DFT results

Cu (Fm3̄m, #225), adsorbed atomic Br on the (111) surface, stepped (557) surface, no reconstruction, close-packed A steps separated by 12.4 Å terraces, Br adsorbed every 7.6 Å along the step in a threefold hcp site formed by 2 terrace and 1 step-bottom Cu atoms; GGA-PBEsol (remark: not checked against measurements; on a coarse k-mesh; may be a saddle); energy above its best site at the step 0.37 eV